Formula, Functional, d(Al–Cl) at the transition state for the bond being cleaved [angstrom], Magnitude of the imaginary frequency at the transition state in the rigid-slab approximation [cm⁻¹], ΔZPE‡ (forward) [eV]
the reaction Al(C2H5)Cl* → Al(C2H5)* + Cl* on Al-terminated θ-CuAl2(001), rev-vdW-DF2, 3.17, 54, -0.02